Within DFT-r2SCAN, the (112) surface of EuRhIn2 (space group Cmcm) is found to have a surface energy of 0.94 J/m2.

monoclinic La2ZnPtO6 (space group P2_1/c) was studied in the Bethe-Salpeter equation for an X-ray absorption spectrum (on r2SCAN's bands) (remark: at one of O's 3 sites), where its cross-section at the first peak of the O K edge by the Bethe-Salpeter equation equals 1.65 Mb.

orthorhombic Ba3TaSb3O (space group Pnma) was studied in r2SCAN+rVV10, where its lattice thermal conductivity along a at 300 K by the Boltzmann equation in r2SCAN equals 2.38 W/(m K), its lattice thermal conductivity along b at 300 K by the Boltzmann equation in r2SCAN equals 1.80 W/(m K), its lattice thermal conductivity along c at 300 K by the Boltzmann equation in r2SCAN equals 0.94 W/(m K), its free path beyond which half of the heat is carried at 300 K by the Boltzmann equation in r2SCAN equals 20.0 nm, its mean lattice thermal conductivity with one isotope of each element at 300 K by the Boltzmann equation in r2SCAN equals 1.73 W/(m K) and its share of the heat-carrying phonons' scattering that is by four-phonon collisions at 300 K by the Boltzmann equation in r2SCAN equals 6.0 %.

Within DFT-HSE06, orthorhombic CsAgNpS3 (space group Cmcm) is found to have a calculated least direct gap of 2.04 eV.

orthorhombic BaPd2Ga (space group Pmmn) was studied in DFT-r2SCAN, where its net magnetic moment equals 0.00 μB/atom.

In3GaN4 (space group Cm) was studied in r2SCAN, of the electrons alone, at long wavelengths, where its birefringence equals 0.048 and its refractive index equals 2.866.

Within DFT-HSE06, trigonal Li2MgO2 (space group P-3m1) is found to have a formation energy of -2.23 eV/atom.

Rb2Ag2SnTe4 (space group Ibam) was studied in TASK, where its calculated excess of the least direct gap over the band gap in TASK equals 0.00 eV.